amorphous oxide with a metal composition of In:Ga:Zn = 2:1:3, O atom (bonded to 2 In and 1 Ga; 3.67 Å from the defect) at interstitial H (charge +1; as a hydroxyl; nearest metals In at 2.3 Å, Zn at 2.5 Å, In at 2.6 Å, Zn at 3.0 Å and In at 3.1 Å)
functional: DFT (r2SCAN)
remark: such values missed their lab check; a learned potential made the glass
quadrupole coupling C_Q of ¹⁷O: 5.43 MHz
field-gradient asymmetry η: 0.49

gas-phase reaction Ru(CO)4 → Ru(CO)3 + CO
functional: CCSD(T)//PBE0-D3(BJ)
bond dissociation enthalpy at 298 K: 161.1 kJ/mol

gaseous SiEt, name: ethylsilicon
functional: CCSD(T)//ωB97X-D3(BJ)
adiabatic electron affinity: 0.90 eV

t-Hf0.5Zr0.5O2 (space group P42/nmc) with 6.25% Ge on cation sites and 3.12% uncompensated V_O per O site, stress-free, Hf15Zr15Ge2O62 SQS supercell, one configuration
functional: r2SCAN+rVV10
remark: this method missed its lab check; the cell is held, and may deform if free
mean static permittivity (at fixed strain): 40.2
lowest principal static permittivity (at fixed strain): 19.7
middle principal static permittivity (at fixed strain): 47.8
highest principal static permittivity (at fixed strain): 53.1